Calculated properties

| compound | case | method | remark | result |
|---|---|---|---|---|
| (2,4-dimethylpentadienyl)(ethylcyclopentadienyl)ruthenium adsorbed on amorphous SiO2 with 4.1 Si-CH3 per nm² | 0.69 intact molecules per nm² | ωB97M-V//r2SCAN+rVV10 | not checked against measurements; one small patch, and a learned potential made the glass | adsorption energy (negative if bound) -0.79 eV |
| reduced-density amorphous InGaZnO₄ (ρ = 5.53 g cm⁻³) | O atom (bonded to 1 In, 1 Ga and 1 Zn; 2.77 Å from the defect) at an O vacancy holding one H (charge -1; as H on metal; the missing O was bonded to 3 In and 1 Ga; nearest metals Zn at 1.4 Å, In at 1.8 Å, In at 2.3 Å, Ga at 3.0 Å and Ga at 3.5 Å) | LAK on r2SCAN geometries | such values missed their lab check; a learned potential made the glass; metals trap two of the electrons, and in HSE06 such forms are almost never as stable as charge +1; includes a lasting rearrangement of the glass; the sign means little, as η is near 1 | ¹⁷O quadrupole coupling constant (C_Q) -4.87 MHz |